compound; space group; case; theory; remark; result
reaction Rh(acac)(CO)2* + O* → Rh(CH3C(O)CHC(CH2)O)(CO)2* + OH* on Rh(111); -; acac: acetylacetonate; optB88-vdW//rev-vdW-DF2; "the same calculation in rev-vdW-DF2 missed its lab check; the barrier may be too low, as DFT didn't follow the whole path"; ΔE‡ from the separately adsorbed reactants 0.93 eV
Al + P system (two neutral atoms in free space); -; lowest-lying state found, central collision (b = 0), energy in the centre-of-mass frame; scalar-relativistic ωB97M-V; not checked against measurements; "distance of closest approach r0 at E = 1000 eV 0.3912 Å; distance of closest approach r0 at E = 3000 eV 0.2381 Å"
the reaction AlH3(N(CH3)3)* → AlH2(N(CH3)3)* + H* on Mo(110) precovered with 5.3 Br per nm²; -; 1.12 nm² cell; harmonic transition-state theory on r²SCAN+rVV10//rev-vdW-DF2; "the same calculation in rev-vdW-DF2 missed its lab check on clean surfaces' barriers; the layer rearranges into a higher form than its reference, and a lower one may exist; it may split as it lands; may be too fast, as any rise to the separated fragments isn't counted"; "200 °C forward rate constant, log10(k/s⁻¹) 11.3; 300 °C forward rate constant, log10(k/s⁻¹) 11.6; 400 °C forward rate constant, log10(k/s⁻¹) 11.8"
conversion of the ring species cyclo[C(CCH)CHCHCHCH]* to cyclo[C(CCH)CCHCHCH]* with release of H* onto Al/Co-terminated CoAl(110); -; -; r²SCAN+rVV10//rev-vdW-DF2; "the same calculation in rev-vdW-DF2 missed its lab check; the slab's lower magnetic state isn't used"; energy barrier for the surface reaction from the adsorbed initial state 0.78 eV
zinc-blende InP; F-43m; Y on In's site, neutral; HSE06 (partly with r²SCAN force constants) + T-matrix and Boltzmann transport; the same calculation in r2SCAN missed its lab check; "defect concentration for a 10% reduction in lattice thermal conductivity at 300 K 3e+18 cm^-3; defect concentration for a 50% reduction in lattice thermal conductivity at 300 K 5.9e+19 cm^-3"
amorphous In-Zn mixed oxide with a molar In-to-Zn ratio of 1:1; -; O atom (bonded to 4 In at 2.09 to 2.25 Å), defect-free quenched configuration #4; HSE06 on r²SCAN geometries; "such values missed their lab check; a learned potential made the glass; the sign means little, as η is near 1"; NQCC C_Q for ¹⁷O 2.02 MHz
amorphous Si3N4 with 4.3 F and 4.3 NH per nm²; -; reaction N-H* + MoF6 → N-MoF5* + HF, 1.16 nm² cell, gas at 10 Pa; transition-state theory on HSE06-D3(BJ)//r²SCAN+rVV10; "r2SCAN+rVV10 missed its lab check on sticking probabilities; its edge-sharing tetrahedra may be unusually reactive; one patch of a glass that a learned potential made; the slab has a lower form; with estimated vibrations"; "lg(r_net / s⁻¹) per site, competing pathways excluded, T = 150 °C -5.5; lg(r_net / s⁻¹) per site, competing pathways excluded, T = 250 °C -4.5; lg(r_net / s⁻¹) per site, competing pathways excluded, T = 350 °C -3.8; lg(r_net / s⁻¹) per site, competing pathways excluded, T = 450 °C -3.3"
Σ7 (321)[-111] symmetric tilt grain boundary in rock-salt ZrN; -; -; r²SCAN + Landauer transport; "this method missed its lab check on pure metals' clean boundaries; may not be converged"; "resistance–area product (RA) 1.16 fΩ m²; R̄ 56.9 %; conductance per area from the Landauer formula 0.4899 ×10¹⁵ S/m²"
gas-phase reaction Ta(CH3O)5 → Ta(CH3O)4 + CH3O; -; -; ωB97M-V//PBE0-D3(BJ); not checked against measurements; molar reaction enthalpy at 298 K 421.5 kJ mol⁻¹
low-density amorphous InGaZnO4 (5.53 g/cm³); -; "In atom (neighbours O at 2.06, 2.08, 2.08 and 2.09 Å; nearest metal In at 3.16 Å; 2.26 Å from the defect) at an O vacancy (charge +2; the missing O was bonded to 1 In, 1 Ga and 1 Zn; nearest metals Ga at 2.0 Å, Zn at 2.1 Å, In at 2.3 Å, Ga at 2.6 Å and Ga at 3.3 Å)"; r²SCAN ΔSCF; "not checked against measurements; a learned potential made the glass; includes a lasting rearrangement of the glass; without the cell's charged background, about 0.2 eV higher per unit of positive charge"; ΔEB(In 3d) with respect to the pristine-film In average 0.76 eV
Se + Kr system (two neutral atoms in free space); -; zero of energy at infinitely separated atoms, lowest electronic state obtained; scalar-relativistic ωB97M-V; not checked against measurements; "V(r = 0.3 Å) 7898.9 eV; V(r = 0.35 Å) 5322.0 eV; V(r = 0.4 Å) 3716.0 eV; V(r = 0.45 Å) 2648.5 eV; V(r = 0.5 Å) 1951.6 eV; V(r = 0.6 Å) 1101.2 eV"
aqueous cleavage of the Si-H bond of Si(SiH3)(NH2)(OH)-H (a cluster model of silicon with nitrogen) by HF2⁻; -; plus 3 explicit H2O, etchant conc. 1 M, proceeding associatively; ωB97M-V/C-PCM//B3LYP-D4; "this method missed its lab check; probably overstates the barrier, as another protonated group would leave first"; "overall free-energy barrier ΔG‡ (25 °C, largest climb from the reactants or any earlier minimum) 64.9 kJ mol⁻¹; log10(k_Eyring/s⁻¹) per bond at 25 °C with 1 mol/L etchant 1.4"
reaction Al(CH3CH(CH3)O)(N(CH3)2)2* → Al(CH3CH(CH3)O)(N(CH3)2)* + N(CH3)2* on Al-terminated Al3Ti(110); -; -; harmonic transition-state theory on r²SCAN+rVV10//rev-vdW-DF2; the same calculation in rev-vdW-DF2 missed its lab check on barriers; "200 °C forward rate constant, log10(k/s⁻¹) 6.5; 300 °C forward rate constant, log10(k/s⁻¹) 7.8; 400 °C forward rate constant, log10(k/s⁻¹) 8.7; log10 of the reverse rate coefficient in s⁻¹ per surface site at 300 °C, for unit coverages of the reacting species 6.1; log10 of the reaction probability per gas-surface collision at 300 °C 0.0"
reaction TaHCp2* → TaCp2* + H* on Si-terminated TaSi2(10-12); -; -; rev-vdW-DF2; "this method missed its lab check; the barrier may be too low, as DFT didn't follow the whole path; the barrier may be far too high, as the path may not begin at the reactant's lowest pose"; energy barrier for the surface reaction from the adsorbed initial state 0.93 eV
rhombohedral Sb2Te3; -; Na in an interstitial position; HSE06 + a hydrogenic model with r²SCAN's band mass; "an unsure finite-size correction; a lower state may be missing; spin-orbit coupling matters here, and is left out; this method missed its lab check"; "(0/+1) charge transition level above the VBM 0.43 eV; (0/+1) charge transition level below the CBM 0.00 eV"
low-cristobalite SiO2(101) with 4.9 single silanol groups per square nanometre; -; "reaction O-Mg(C5H5)* + H2O + H2O → O-Mg(OH)* + CpH + H2O (co-reactant's ligand exchange; following O-H* + MgCp2 → O-Mg(C5H5)* + CpH; the grafted Mg is bonded to one O and one OH of the surface), 1.63 nm² surface cell"; r²SCAN+rVV10; -; "TS bond length r(Mg–C), longest of 5 bonds broken in the reaction 3.04 Å; lower bound on the imaginary vibrational wavenumber of the transition state 885 cm⁻¹"